Crystal, Symmetry, Method, Enthalpy of formation [eV/atom]
MnCoB2, Pmc21, DFT-r2SCAN, -0.31
orthorhombic Sr2La2Fe4O11, Amm2, PBE+U, -2.54
triclinic RbAlTe2O8, P-1, DFT-r2SCAN, -1.54
rhombohedral Ba2TiO3(TeO3), R3m, r2SCANh, -2.65